Compound  Case  Method  Intrinsic atomic orbital (IAO) charge of the Ag atom [e]  Intrinsic atomic orbital charge on the malonate ligand [e]  Intrinsic atomic orbital (IAO) charge of the hydroxo ligand [e]  Charge of the most positive hydrogen atom in the intrinsic atomic orbital basis [e]
aqueous [Ag(C3H2O4)(OH)]²⁻  linear, singlet, ligand bound by 1 carboxyl O; ligand, in any protonation state: malonate  ωB97M-V/SMD//B3LYP-D4 with no outer waters  0.64  -1.83  -0.81  0.365